First-principles data

When CaCoN3 in Pmma is calculated with r²SCAN, the Ca 3d PDOS at EF (states/eV/Ca atom) is 0.13, the Co 3d PDOS at EF (states/eV/Co atom) is 0.53 and the N 2p PDOS at EF (states/eV/N atom) is 0.20.

We ran r²SCAN on BaSr4 in R-3m, #166 and found that its Ba 5d PDOS at EF (states/eV/Ba atom) is 1.14 and its Sr 4d PDOS at EF (states/eV/Sr atom) is 0.84.

We ran r²SCAN on Co7La12Sc in R-3, #148 and found that its La 5d PDOS at EF (states/eV/La atom) is 0.88, its La 4f PDOS at EF (states/eV/La atom) is 0.086, its Sc 3d PDOS at EF (states/eV/Sc atom) is 0.51 and its Co 3d PDOS at EF (states/eV/Co atom) is 0.39.

We ran r²SCAN on Cu9Sc2Zr in R-3m, #166 and found that its Sc 3d PDOS at EF (states/eV/Sc atom) is 1.25, its Zr 4d PDOS at EF (states/eV/Zr atom) is 2.25 and its Cu 3d PDOS at EF (states/eV/Cu atom) is 0.19.